Calculated properties

The reaction Mo(MeCp)(CO)2(NO) → Mo(CO)2(NO)* + MeCp* (Mo(MeCp)(CO)2(NO) = dicarbonyl(methylcyclopentadienyl)(nitrosyl)molybdenum) on a-MoO₃ surface (4.1 OH nm⁻²) representing the native oxide of molybdenum (1.46 nm² supercell, gas pressure 10 Pa) was studied in transition-state theory on rev-vdW-DF2//r2SCAN+rVV10 (remark: this method missed its lab check on sticking probabilities; a lower path may exist; a structure isn't fully relaxed; one patch of a glass that a learned potential made; the saddle may be that of another motion; with estimated vibrations), where its log10 of the rate constant of the reaction from the adsorbed state in s⁻¹ (250 °C) equals -10.4.

Within transition-state theory on rev-vdW-DF2//r2SCAN+rVV10, the reaction MoCl5 → MoCl4* + Cl* at a full inhibitor layer of iodoethane (bound by EtI → C2H5* + I*; 1.7 per nm²), less one molecule per cell, on bare (100) face of TiN (1.78 nm² supercell, gas pressure 10 Pa) (remark: not checked against measurements; an unconfirmed saddle; its electronic state is in doubt; the inhibitors move aside, over an unknown barrier; with estimated vibrations) is found to have a Arrhenius activation energy of the reaction from the adsorbed state (400 °C) of 1.06 eV, a log10 of the rate constant of the reaction from the adsorbed state in s⁻¹ (400 °C) of 5.3, a log10 of the reverse rate constant in s⁻¹ (400 °C) of 3.7 and a log10 of the forward rate per site in s⁻¹, ignoring the reverse reaction (400 °C) of 4.1.

The reaction C4H7O2* + H2O → nPrCOOH + OH* at a full inhibitor layer of butanoic acid (bound by nPrCOOH + OH* → C4H7O2* + H2O; 3.4 per nm²) on amorphous SiO₂ surface bearing 4.1 OH groups per nm² (1.45 nm² supercell, gas pressure 10 Pa) was studied in transition-state theory on HSE06-D3(BJ)//r2SCAN+rVV10 (remark: r2SCAN+rVV10 missed its lab check on layers' densities and losses; a higher saddle may lie on the way; one patch of a glass that a learned potential made; the slab has a lower form), where its Arrhenius activation energy of the reaction from the adsorbed state (250 °C) equals 0.95 eV, its log10 of the rate constant of the reaction from the adsorbed state in s⁻¹ (250 °C) equals 2.9, its log10 of the reverse rate constant in s⁻¹ (250 °C) equals 1.1 and its log10 of the reaction probability per collision (250 °C) equals -9.9.

Within r2SCAN+rVV10, the reaction InCp → In* + C5H5* (InCp = (cyclopentadienyl)indium) on amorphous HfO₂ surface bearing 6.7 OH groups per nm² (1.19 nm² surface unit cell) (remark: one patch of a glass that a learned potential made) is found to have a length of the new In-O bond in the product of 2.27 Å and a length of the new C-Hf bond in the product of 2.52 Å.